DFT results

a Ga dangling bond (backed by three As) with Ge in place of the Ga near the interface of Al2O3 on In0.5Ga0.5As(110) (In0.5Ga0.5As side of interface 2, the lower (110) face of In0.5Ga0.5As against Al2O3, 0.8 Å in) was studied in HISS (remark: one site in one model; a hybrid's energy for a metal is a doubtful reference; not checked against measurements), where its passivation reaction energy (negative if exothermic) exchanging atoms with Ge and α-Ga (Fermi level at mid-gap of In0.5Ga0.5As) equals 1.26 eV.